Simulation summary

O2* → 2O* step on Ir(111) precovered with hexafluoroacetylacetonate (hfac) at 1.9 per nm², 1.61 nm² cell, hfac: hexafluoroacetylacetonate / harmonic transition-state theory on RPBE//rev-vdW-DF2 / log10 kf(200 °C) in s⁻¹: 11.8 / log10 kf(300 °C) in s⁻¹: 12.0 / log10 kf(400 °C) in s⁻¹: 12.2 / lg(k_rev/s⁻¹) at 300 °C, site-normalised, unit coverages: -6.3
MoF2 + H → MoF + HF reaction with all species adsorbed on Mo(321) / harmonic transition-state theory on optB88-vdW//rev-vdW-DF2 (remark: the same calculation in rev-vdW-DF2 missed its lab check on barriers) / log10 of the forward rate constant in site⁻¹ s⁻¹ at 200 °C and unit coverages: -7.2 / log10 of the forward rate constant in site⁻¹ s⁻¹ at 300 °C and unit coverages: -3.5 / log10 of the forward rate constant in site⁻¹ s⁻¹ at 400 °C and unit coverages: -0.9 / lg(k_rev/s⁻¹) at 300 °C, site-normalised, unit coverages: 9.1
cleavage of CH3OH* into CH2OH* and H* on the (10-15) face of ruthenium predosed with 1.2 chd per square nanometre, 1.69 nm² cell, chd: 1,3-cyclohexadiene / harmonic transition-state theory on RPBE//rev-vdW-DF2 / log10 kf(200 °C) in s⁻¹: 4.1 / log10 kf(300 °C) in s⁻¹: 5.5 / log10 kf(400 °C) in s⁻¹: 6.4 / lg(k_rev/s⁻¹) at 300 °C, site-normalised, unit coverages: 3.3
reaction Rh(cod)(Cp)* → Rh(Cp)* + cod* on Rh(100), cod: 1,5-cyclooctadiene / harmonic transition-state theory on rev-vdW-DF2 (remark: this method missed its lab check on barriers; a much lower path may exist; DFT didn't follow the whole path) / log10 kf(200 °C) in s⁻¹: -8.3 / log10 kf(300 °C) in s⁻¹: -4.4 / log10 kf(400 °C) in s⁻¹: -1.7 / lg(k_rev/s⁻¹) at 300 °C, site-normalised, unit coverages: -20.1 / log10 of the reactive sticking probability at 300 °C: -4.6